First-principles data

We ran DFT (r2SCAN) on interstitial oxygen in amorphous InGaZnO$_4$ (at a site where it rests at charge 0 as a peroxide ion, with O bonded to Zn at 2.05 Å, Ga at 2.07 Å, and O bonded to Ga at 1.95 Å, Zn at 2.10 Å, In at 2.28 Å) (remark: a learned potential made the glass; not checked against measurements, and a related check on crystals missed; the RPA puts such levels lower in energy; one site in one model) and found that its transition level below conduction band (0/-2) is 0.96 eV.